{"compound": "PtNb2S6", "space_group": "P-1", "system": "Cm order", "method": "PBEsol+DMFT", "maximum long-time d-shell magnetic moment in the paramagnetic phase [Bohr magnetons]": 0.207, "maximum equal-time d-shell moment [Bohr magnetons]": 1.680, "quasiparticle mass renormalization": 1.140}
{"compound": "tetragonal SrCaMo2O8", "space_group": "I-4", "method": "r²SCAN", "average electron effective mass [m_0]": 2.75}
{"compound": "Ge4Si3C", "space_group": "R3m", "method": "PET-OMat-S (machine-learned potential)", "atomic volume [Å³/atom]": 19.5}
{"compound": "orthorhombic Pt3PdNi4", "space_group": "Pmm2", "method": "r²SCAN", "magnetic moment per atom [μB per atom]": 0.60}
{"compound": "tetragonal Ba2Al7Sn", "space_group": "P-4m2", "system": "lattice fixed to that of Ba2Ga7Sn", "method": "r²SCAN", "average DOS within approximately ±0.2 eV of the Fermi level [states/eV per atom]": 0.260}
{"compound": "trigonal AlGaWO6", "space_group": "P-31c", "method": "r²SCAN", "remark": "doubtful", "average electron effective mass [m_0]": 1.83}
{"compound": "PtCu3", "space_group": "P4/nmm", "system": "-2.4% biaxial strain in the (001) plane", "method": "PBEsol", "atomic volume [Å³/atom]": 12.3}
{"compound": "CaAu3Ni2", "space_group": "P6/mmm", "system": "on the lattice of BaAu3Ni2", "method": "LDA", "average DOS within approximately ±0.2 eV of the Fermi level [states/eV per atom]": 0.701, "largest local magnetic moment (spin contribution) [Bohr magnetons]": 0.000}